First-principles data

W3Al [Immm], +2.4% uniaxial strain along [001]
functional: DFT-PBE
unit cell dimension a: 3.166 Å
b: 4.446 Å
length of lattice vector c: 9.065 Å
crystallographic density Dx: 15.05 g/cc
average nearest-neighbor distance: 2.702 Å
shortest Al nearest-neighbour distance: 2.729 Å

GaB3N2As2 [Pmm2], at 2 GPa
functional: rev-vdW-DF2
unit cell dimension a: 3.171 Å
b: 6.103 Å
length of lattice vector c: 5.500 Å
crystallographic density Dx: 4.367 g/cc
average nearest-neighbor distance: 1.634 Å
shortest Ga nearest-neighbour distance: 1.809 Å